First-principles data

1. Mg8Ni4B in Fd-3m: r²SCAN mean Bader basin volume (Mg) 7.4 Å³, mean Bader basin volume (Ni) 34.8 Å³, mean Bader basin volume (B) 10.6 Å³
2. Ba12Ga3O4 in Im-3: r2SCAN+rVV10 mean Bader basin volume (Ba) 34.5 Å³, mean Bader basin volume (Ga) 51.1 Å³, mean Bader basin volume (O) 16.7 Å³